DFT results

| Compound | Space group | Case | Functional | Remark | Result |
|---|---|---|---|---|---|
| rhombohedral Hg<sub>7</sub>Se<sub>3</sub>Te<sub>5</sub>Zn | R3m | (0001) in-plane biaxial strain of +2.25% | r²SCAN | - | strain energy 7.455 meV per atom; mean in-plane stress (negative in compression) 1.618 GPa |
| monoclinic VCrSe<sub>2</sub> (vanadium chromium selenide) | C2/m | under uniaxial strain of +1.2% in the [010] direction | PET-OMat-S (machine-learned potential) | doubtful | strain energy 0.664 meV per atom; uniaxial stress (+ tensile, − compressive) 0.961 GPa |
| hexagonal ordered Ba<sub>0.5</sub>Sr<sub>0.5</sub>Au<sub>5</sub> | P6/mmm | under uniaxial strain of +0.8% in the [0001] direction | GGA-PBEsol | doubtful: the k-mesh, or the interpolation on it, may be too coarse | strain energy 0.443 meV per atom; uniaxial stress (+ tensile, − compressive) 1.099 GPa |
| CdZnS2 | R3m | -1% biaxial strain in the (0001) plane | Stillinger-Weber (force field) | - | strain energy 2.160 meV per atom; mean in-plane stress (negative in compression) -1.567 GPa |
| SeTeW | - | two-dimensional structure, biaxial strain ε<sub>∥</sub> = +2% | rev-vdW-DF2 | - | strain energy 10.40 meV per atom; average in-plane stress (tensile positive) 2.344 N/m |
| rhombohedral Pt<sub>3</sub>NiAl<sub>4</sub> intermetallic | R3 | under uniaxial strain of +3% in the [11-20] direction | EAM (force field) | - | strain energy -0.768 meV per atom; uniaxial stress (+ tensile, − compressive) -0.542 GPa |
| trigonal Ge<sub>3</sub>Si<sub>2</sub>Sn | P3m1 | -2.4% (11-20) biaxial strain, out-of-plane dimension fixed | PET-OMat-S (machine-learned potential) | - | strain energy 13.87 meV per atom; mean in-plane stress (negative in compression) -3.970 GPa |
| tetragonal ordered Hf<sub>0.5</sub>Zr<sub>0.5</sub>O<sub>2</sub> | P-4m2 | (001) in-plane biaxial strain of -2.25% | PET-MAD-S 1.6 (machine-learned potential) | - | strain energy 21.55 meV per atom; mean in-plane stress (negative in compression) -14.12 GPa |